Calculated properties

compound	symmetry	case	method	remark	result
In-doped W(110) (one substitutional In in the topmost layer)	-	-	RPBE on rescaled rev-vdW-DF2 geometries	the same calculation in rev-vdW-DF2 missed its lab check on pure metals	substitution energy (In taken from gaseous InH3 minus 3/2 H2, W returned to solid W) -2.45 eV; segregation energy (from the like site 4.4 Å deep, negative if this site is favored) -2.78 eV
beta-platinum(IV) oxide	No. 58	-	rev-vdW-DF2	-	shortest O-O distance 2.526 Å; shortest O-Pt distance 2.018 Å; shortest Pt-Pt distance 3.170 Å
boundary diffusion of N in hcp Ru along the (10-11)[1-210] symmetric tilt boundary	-	-	GGA-PBEsol	the same calculation in r2SCAN missed its lab check	activation energy including any defect formation (along [1-210]) 0.96 eV; activation energy including any defect formation (along [10-1-2]) 1.76 eV; activation energy in the easiest direction minus the bulk's -0.10 eV; activation energy in the easiest direction minus the bulk's, plus the segregation energy -0.81 eV
isolated neutral Pd–Ta diatomic system	-	tantalum projectile, palladium target at rest, energies in the laboratory system, classical scattering by the repulsive branch of the lowest state identified	scalar-relativistic r2SCAN	not checked against measurements	nuclear stopping cross section (at 270 eV) 610 eV Å²; nuclear stopping cross section (at 810 eV) 1230 eV Å²; nuclear stopping cross section (at 2700 eV) 2460 eV Å²; nuclear stopping cross section (at 8101 eV) 4180 eV Å²
ZrO2:Y (Pca2₁, 6.25% cation-site substitution, 1.56% of O sites vacant for charge balance)	-	(001) thin film, in-plane biaxial strain -3%, one Zr30Y2O63 quasirandom supercell, homogeneous ferroelectric switching with the path passing through the tetragonal polymorph	r2SCAN+rVV10	this method missed its lab check; real films switch at far lower fields	intrinsic coercive field from the path's steepest slope (forward) 9.1 MV/cm; intrinsic coercive field from the path's steepest slope (backward) 7.8 MV/cm
clean Ge(001)-2×1	-	reaction Sb (second layer) + Ge (top layer) → Sb (top layer) + Ge (second layer) (direct exchange between the top two layers; the two bonded atoms swap places directly, with no adatom or vacancy to help), 2.56 nm² cell	RPBE//r2SCAN+rVV10	not checked against measurements; a bare dimer is flat rather than buckled in some state; the reference surface relaxed to a lower form	activation barrier 0.79 eV; reverse barrier 1.30 eV; overall barrier (largest rise from any state to a later one) 1.01 eV
isolated neutral Cs–Pt diatomic system	-	vs. E_cm, classical scattering on the repulsive part of V(r), lowest state found	scalar-relativistic r2SCAN	not checked against measurements	momentum-transfer cross section (at 100 eV) 5.71 Å²; momentum-transfer cross section (at 300 eV) 3.85 Å²; momentum-transfer cross section (at 1000 eV) 2.27 Å²; momentum-transfer cross section (at 3000 eV) 1.28 Å²
the gas-phase reaction LaF → La + F	-	-	r2SCAN-D4//PBE0-D3(BJ)	not checked against measurements; spin-orbit coupling is treated only roughly; a ground state's spin is unsure	bond dissociation enthalpy at 298 K 657.2 kJ/mol
H interstitial near the m-HfO2(001)/a-SiO2 interface	-	0.6 Å into the monoclinic HfO2 from interface 2, bonded to 1 O at charge +2, bonded to 1 Hf + 1 Si at charge -1, Fermi level at the VBM of monoclinic HfO2, against H2 molecules	HSE	one site in one model; a lower state of another sort isn't counted; the H stays a proton, with its electrons on the stack's own atoms; not checked against measurements	formation energy (charge 0) 2.17 eV
CH2N* dissociation to CH2* and N* on β-Mo2N(001) (Mo/N termination)	-	-	RPBE//rev-vdW-DF2	not checked against measurements	reaction energy (each species adsorbed separately) -0.21 eV
solution-phase reaction HF + SiH(OH)(SiH3)(OSiH3) → SiF(OH)(SiH3)(OSiH3) + H2 (solvent: water)	-	purely implicit solvation in pure water, undissociated molecules at 1 M	ωB97M-V/SMD//B3LYP-D4	checked against only a few measurements; the continuum hydrates HF too weakly	Gibbs energy of reaction at 25 °C -127.2 kJ/mol; electronic energy of reaction -122.3 kJ/mol
the reaction Al(C2H5)(Cp)* → Al(C2H5)* + (Cp)* on Al-terminated RuAl(100)	-	-	optB88-vdW//rev-vdW-DF2	the same calculation in rev-vdW-DF2 missed its lab check; the barrier may be too low, as DFT didn't follow the whole path	activation barrier from the adsorbed reactant 0.85 eV
PF3-covered Mo/Si-terminated tetragonal MoSi2(110)	-	1.25 nm² surface supercell	r2SCAN+rVV10//rev-vdW-DF2	not checked against measurements	mean adsorption energy per adsorbate (negative if bound) (0.8 per nm²) -2.00 eV; mean adsorption energy per adsorbate (negative if bound) (1.6 per nm²) -2.04 eV; mean adsorption energy per adsorbate (negative if bound) (2.4 per nm²) -2.06 eV; mean adsorption energy per adsorbate (negative if bound) (3.2 per nm²) -2.07 eV; mean adsorption energy per adsorbate (negative if bound) (4.0 per nm²) -2.07 eV; mean adsorption energy per adsorbate (negative if bound) (4.8 per nm²) -2.10 eV
IrAl	No. 221	H(i)	GGA-PBEsol	not checked against measurements	formation energy relative to that of H's most stable site (extreme Ir-rich limit, where a native defect costs no energy) 0.86 eV; formation energy relative to that of H's most stable site (extreme Al-rich limit, where a native defect costs no energy) 0.80 eV; formation energy relative to that of H's most stable site (chemical potentials midway between their two extremes) 0.78 eV
Mo2C (dimolybdenum carbide)	No. 60	dissolved Ru, Δμ_i ≤ 0 and vacancy E_f ≥ 0 as the only bounds on the rich limits, no limits from other compounds	RPBE on r2SCAN geometries	the same calculation in r2SCAN missed its lab check; this route is in doubt	equilibrium activation energy of diffusion by Mo vacancies, from its most stable site (Mo-rich) 4.73 eV; equilibrium activation energy of diffusion by Mo vacancies, from its most stable site (C-rich) 4.46 eV
bare Co(0001)	-	HfCl4 adsorbed on a full inhibitor layer of acetylacetone (enol) (bound by Hacac → C5H7O2* + ½ H2; 2.7 per nm²), 1.47 nm² cell	r2SCAN+rVV10	not checked against measurements	molecular adsorption energy (negative if bound) -0.45 eV
electron-induced dipolar dissociation of gaseous GaClI into I⁻ and GaCl⁺	-	-	CCSD(T)//ωB97X-D3(BJ)	not checked against measurements	thermochemical threshold energy at 0 K 7.80 eV
bare TiN(100)	-	S atom (bonded to H and C, and to Ti of the surface) of intact adsorbed PhSH, coverage 0.86 per nm²	r2SCAN ΔSCF on r2SCAN+rVV10 geometries	its lab check passed, but had no case like this	core-level S 2p3/2 binding energy (from the Fermi level, calibrated to one measured line) 164.54 eV
amorphous In-Ga-Zn oxide (In:Ga:Zn = 3:2:1)	-	In atom (neighbours O at 2.13, 2.16, 2.20, 2.21, 2.23 and 2.36 Å; nearest metal Ga at 3.16 Å; 2.63 Å from the defect) at interstitial H (charge 0; as H on metal; nearest metals Ga at 1.9 Å, In at 2.4 Å, In at 2.5 Å, In at 2.6 Å and Ga at 2.9 Å)	LAK on r2SCAN geometries	a learned potential made the glass; this form is never the stable one in HSE06	net s spin on the atom (in its PAW sphere) -0.002 electrons; net p spin on the atom (in its PAW sphere) -0.003 electrons; net d spin on the atom (in its PAW sphere) -0.001 electrons
the reactant complex of the gas-phase abstraction Ti(N(CH3)2)3Cp + H → Ti(CH3NCH2)(N(CH3)2)2Cp + H2	-	doublet	ωB97X-D3(BJ)	-	entropy at 298 K and 1 bar relative to the separated reactants -70.0 J/(mol K); total Hirshfeld charge on the first reactant's atoms -0.02 e; net spin population on the first reactant's atoms 0.03
Ag (elemental silver)	No. 225	free-standing 0.98 nm diameter [111] nanowire, 31-atom repeat unit	RPBE on rescaled r2SCAN geometries	not checked against measurements	excess energy over the bulk crystal (0 K) 0.325 eV/atom; excess energy per nominal surface area (0 K) 0.70 J/m²
the reaction Al(CH3)3F* → Al(CH3)3* + F* on Al/Rh-terminated RhAl(110)	-	-	optB88-vdW//rev-vdW-DF2	this method puts whole depositions too far uphill	reaction energy (each species adsorbed separately) 0.17 eV
monoclinic zirconium dioxide	No. 14	C(O), net charge +3, electron spin 1/2, host O site with 3 bonds to Zr averaging 2.09 Å, symmetry close to C1	r2SCAN on HSE06 geometries	-	net spin on all the C atoms 0.51 electrons; net spin on all the O atoms 0.29 electrons; net spin on all the Zr atoms 0.20 electrons
Cl/Si(100)-(2×1) (1 Cl per dimer atom, then Cl → F at 5.1 nm⁻²)	-	recoil ejection of SiF from the surface, outward momentum normal to the surface imparted to the entire SiF moiety, attached via 3 Si–Si bonds with its Si lying 1.93 Å beneath the topmost atom, 1.18 nm² simulation cell, 0 K	r²SCAN	-	mean length of its Si-Si bonds to the surface (before the kick) 2.37 Å; Si-F bond length within the group (before the kick) 1.61 Å; total Bader charge of the group (before the kick) -0.03 e
a-InGaZnO4 obtained at a quenching rate of 270 K ps⁻¹	-	Ga atom (bonded to 4 O; 3.90 Å from the defect) at an O vacancy (charge 0; the missing O was bonded to 2 In and 1 Ga; nearest metals In at 1.7 Å, In at 1.8 Å, Ga at 2.4 Å, Ga at 3.5 Å and In at 3.7 Å)	r²SCAN	not checked against measurements; a learned potential made the glass; includes a lasting rearrangement of the glass; with the core hole its sign may differ	initial-state Ga 1s binding-energy shift (relative to its element's mean in the defect-free film) 0.36 eV; initial-state Ga 1s binding-energy shift (relative to the same atom without the defect) 0.44 eV
Nb2N (diniobium nitride)	No. 162	Ni(i) migration	optB86b-vdW on r2SCAN geometries	not checked against measurements	migration barrier (within the (001) plane) 1.50 eV; migration barrier (in all three dimensions) 2.61 eV; solution energy at the highest saddle (against bulk Ni) 4.46 eV
gaseous ReI	-	-	r2SCAN-D4//PBE0-D3(BJ)	a ground state's spin is unsure	energy of the quintet relative to the septet 45.9 kJ/mol
dissociation of adsorbed SiCl2I into SiClI* and Cl* on Si-terminated TaSi2(10-12)	-	-	optB88-vdW//rev-vdW-DF2	the same calculation in rev-vdW-DF2 missed its lab check	activation barrier from the adsorbed reactant 0.26 eV
ZrNiGa	No. 189	geometry optimized at the r²SCAN level	r2SCAN+SOC	-	product ρλ of resistivity and mean free path (constant mean free path, along a) 224 ×10⁻¹⁶ Ω m²; product ρλ of resistivity and mean free path (constant mean free path, along c) 9.06 ×10⁻¹⁶ Ω m²; product ρλ of resistivity and mean free path (constant mean free path, from the conductivity's mean over directions) 25.1 ×10⁻¹⁶ Ω m²
solid Al2(tmeda)(Me)6	-	molecular crystal, space group P21/c, 2 formula units per primitive cell	r2SCAN+rVV10//rev-vdW-DF2	the same calculation in rev-vdW-DF2 missed its lab check on differences between like compounds	static sublimation energy (no vibrations) 141.4 kJ/mol; sublimation enthalpy at 298 K 135.7 kJ/mol
a Ge dangling bond (backed by two Ge and one O) with added Cl near the interface of Al2O3 on Ge(001)	-	0.8 Å into the Ge from interface 1, the upper (001) face of Ge against Al2O3	HSE	one site in one model	net spin moment (charge state 0) 0.00 μB; length of the Cl atom's shortest bond, to Ge (charge state 0) 2.194 Å; intrinsic atomic orbital (IAO) charge of the Cl atom (charge state 0) -0.23 e
amorphous Si3N4 with 4.3×10¹⁴ cm⁻² NH2 and 4.3×10¹⁴ cm⁻² NH	-	reaction NH2* + APTES → C9H22NO3Si* + NH3 (APTES = (3-aminopropyl)triethoxysilane), 1.16 nm² surface unit cell	rev-vdW-DF2//r2SCAN+rVV10	not checked against measurements; its edge-sharing tetrahedra may be unusually reactive; one patch of a glass that a learned potential made; the slab has a lower form	reaction energy (from the separated reactants to the adsorbed products) -1.18 eV; reaction energy (from the separated reactants to the separated products) -0.72 eV; desorption energy of the gaseous product 0.46 eV